Simulation summary

In2CuSn (C2/m); PBEsol+D3(BJ); density of states within about 0.2 eV of the Fermi level 0.380 states/eV per atom; mean Fermi velocity 11.37 10⁵ m/s
Co5Ir (C2/m), ε_[100] = +0.5%, uniaxial; LDA (VWN); density of states within about 0.2 eV of the Fermi level 1.473 states/eV per atom; spin polarisation near the Fermi level -25.22 %; largest spin moment on one atom 1.721 μB